DFT results

monoclinic Sc3ThZrCN4 (100) (#11) / r²SCAN / γ_surf: 0.67 J/m^2
tetragonal Ta28Sb5Se4 (#111) / r²SCAN / magnetic moment: 0.00 μ_B/atom
trigonal GeSi4H2 (#164) / HSE / computed E_g^dir: 1.46 eV / computed band-gap energy (incl. SOC): 1.16 eV
InPO3 (P21), (001) surface / r2SCAN+rVV10 / semilocal IP: 5.19 eV / depth of the conduction band minimum below the vacuum level in semilocal DFT: 2.55 eV